Calculations on the band of the Si-O stretch of OH bonded to Hf and Si (one mode per cell) at the reacting site after the step O-H* + HfCl4 → O-HfCl3* + HCl on (101)-oriented alpha-cristobalite SiO$_2$ with 4.9 Q3 Si-OH surface sites per nm² (simulation cell of 1.6 nm²) with PBEsol (remark: such values missed their lab check in r2SCAN+rVV10; the product may have lower forms; less sure, as it couples to atoms that were held) yield an ω$_{harm}$ of 807 cm⁻¹.